Calculated properties

Task: estimate the LC-ωPBE-D3(BJ)/SMD//B3LYP-D4 with no outer waters result for aqueous complex formation ([Ni(H₂O)₆]^2+ + C₄H₄NO₂^- = [Ni(C₄H₄NO₂)(H₂O)₅]^+ + H₂O) (ligand, in any protonation state: succinimidate) (remark: the same calculation in ωB97M-V/SMD missed its lab check; the method's mean absolute error on like measurements is 8.8 log units).
Answer: binding constant expressed as log10 K at 25 °C 12.2

Task: estimate the PBE0-D3(BJ)/SMD//B3LYP-D4 with 12 explicit outer waters result for the aqueous equilibrium [CrCl2(H2O)4]⁺ + Cl⁻ ⇌ [CrCl3(H2O)3] + H2O (remark: the same calculation in ωB97M-V/SMD missed its lab check; the method's mean absolute error on like measurements is 2.2 log units).
Answer: binding constant expressed as log10 K at 25 °C -3.0

Q: What does ωB97M-V/C-PCM//B3LYP-D4 with no outer waters give for the aqueous equilibrium [Ru(H2O)6]²⁺ + C2H7NO ⇌ [Ru(C2H7NO)(H2O)4]²⁺ + 2 H2O (ligand, in any protonation state: ethanolamine) (remark: the same calculation in ωB97M-V/SMD missed its lab check)?
A: The binding constant expressed as log10 K at 25 °C is 13.3.

Q: What does LC-ωPBE-D3(BJ)/SMD//B3LYP-D4 with no outer waters give for aqueous complex formation ([Ce(HO₂)(H₂O)₆]^2+ + HO₂^- = [Ce(HO₂)₂(H₂O)₅]^+ + H₂O) (ligand, in any protonation state: peroxide) (remark: the same calculation in ωB97M-V/SMD missed its lab check; the method's mean absolute error on like measurements is 8.8 log units)?
A: The binding constant expressed as log10 K at 25 °C is 9.8.

Q: What does ωB97M-V/SMD//B3LYP-D4 with 12 explicit outer waters give for the aqueous equilibrium [Fe(C2H5NO2)(OH)(H2O)4]²⁺ + C2H4NO2⁻ ⇌ [Fe(C2H4NO2)2(H2O)2]⁺ + 3 H2O (ligand, in any protonation state: glycinate) (remark: this method missed its lab check; the method's mean absolute error on like measurements is 1.8 log units)?
A: The binding constant expressed as log10 K at 25 °C is 7.6 and the standard reaction free energy ΔG° at 25 °C is -43.4 kJ mol⁻¹.

Q: What does PBE0-D3(BJ)/SMD//B3LYP-D4 with no outer waters give for the formation of [Ru(NCS)(H₂O)₅]²⁺ from [Ru(H₂O)₆]³⁺ and NCS⁻ in aqueous solution with release of H₂O (ligand, in any protonation state: thiocyanate) (remark: the same calculation in ωB97M-V/SMD missed its lab check; the method's mean absolute error on like measurements is 8.8 log units)?
A: The binding constant expressed as log10 K at 25 °C is 16.6.

Q: What does r2SCAN-D4/SMD//B3LYP-D4 with no outer waters give for aqueous complex formation ([Cu(H₂O)₆]^2+ + C₇H₅O₂^- = [Cu(C₇H₅O₂)(H₂O)₅]^+ + H₂O) (ligand, in any protonation state: benzoate) (remark: the same calculation in ωB97M-V/SMD missed its lab check; the method's mean absolute error on like measurements is 8.8 log units)?
A: The binding constant expressed as log10 K at 25 °C is 11.1.

Q: What does r2SCAN-D4/SMD//B3LYP-D4 with no outer waters give for the aqueous equilibrium [TeF5]⁻ + F⁻ ⇌ [TeF6]²⁻ (remark: the same calculation in ωB97M-V/SMD missed its lab check; the method's mean absolute error on like measurements is 8.8 log units)?
A: The binding constant expressed as log10 K at 25 °C is -0.6.